Computed values

Crystal  System  Theory  Remark  Result
formation of Zr(OH)(OSiH₃)₂(OP(O)(OH)₂) and SiH₃(OH) from H₃PO₄ and Zr(OH)(OSiH₃)₃ in water  undissociated molecules at 1 mol/L in pure water, no explicit solvent  PBE0-D3(BJ)/SMD//B3LYP-D4  checked against only a few measurements  free energy of reaction ΔGr (T = 25 °C) -3.5 kJ mol⁻¹
aqueous reaction HF + H16GeSi9 (SMILES [SiH2]1[SiH]2[SiH2][SiH]3[SiH2][SiH]1[SiH2][GeH]([SiH2]2)[SiH2]3) → H17FGeSi9 (SMILES F[SiH2][SiH]1[SiH2][SiH]2[SiH2][GeH2][SiH2][SiH]([SiH2]1)[SiH2]2)  undissociated molecules at 1 mol/L in pure water, no explicit solvent  PBE0-D3(BJ)/SMD//B3LYP-D4  checked against only a few measurements; the continuum hydrates HF too weakly  free energy of reaction ΔGr (T = 25 °C) -28.5 kJ mol⁻¹
the aqueous reaction HF + Cd(OH)(TeH)(H2O)2 → CdF(OH)(H2O)2 + TeH2  undissociated molecules at 1 mol/L in pure water, no explicit solvent  DLPNO-CCSD(T)/CBS//B3LYP-D4 plus ωB97M-V/SMD solvation  checked against only a few measurements; the continuum hydrates HF too weakly  free energy of reaction ΔGr (T = 25 °C) 60.0 kJ mol⁻¹
process H₂O₂ + Si(OH)₃(OIn(OH)₂(H₂O)) → In(OH)₂(OOH)(H₂O) + Si(OH)₄ in the aqueous phase  undissociated molecules at 1 mol/L in pure water, no explicit solvent  ωB97M-V/SMD//B3LYP-D4  checked against only a few measurements  free energy of reaction ΔGr (T = 25 °C) 25.1 kJ mol⁻¹; ΔrE (electronic) 33.6 kJ mol⁻¹